With SevenNet-0 (machine-learned potential), we obtain for tetragonal ordered MgSe<sub>0.4</sub>Te<sub>0.6</sub> (I-4m2) (under uniaxial strain of +0.8% in the [001] direction) a strain energy of 0.169 meV per atom and a σ (uniaxial, tension positive) of 0.218 GPa.

Calculations on perovskite AlTi<sub>3</sub>C (under uniaxial strain of +1.5% in the [110] direction) with SevenNet-l3i5 (machine-learned potential) (remark: without LO-TO splitting) yield an ω<sub>max</sub>(Γ) of 601 cm-1.

Calculations on CaZnSi (Cmcm) with PET-MAD-S 1.6 (machine-learned potential) yield a V/N of 21.1 Å^3/atom.

With HISS, we obtain for tetragonal AlSb (aluminium antimonide) (P4<sub>2</sub>/mnm) (in the GaSb lattice) a theoretical E<sub>g</sub> (direct) of 1.854 eV. As measured, unstrained AlSb (phase not stated) has a smallest direct gap of 2.3 eV (0 K, at zone centre).

With r2SCAN+SOC, we obtain for rhombohedral AlGa<sub>2</sub>Tl<sub>2</sub>As<sub>5</sub> (R3m) a formation energy per atom of -0.25 eV atom⁻¹.

With hybrid DFT (HSE06), we obtain for MgZnK2F6 (Fm-3m) a V/N of 13.2 Å^3/atom.

With DFT (r2SCAN), we obtain for rhombohedral Zn<sub>4</sub>Hg<sub>2</sub>S<sub>5</sub>Se (R3m) (+1% isotropic strain within the (0001) plane) a V/N of 22.4 Å^3/atom.

Calculations on Sr3PtO4 (I4/mmm) with hybrid DFT (HSE06) (remark: without LO-TO splitting) yield an ω<sub>max</sub>(Γ) of 695 cm-1.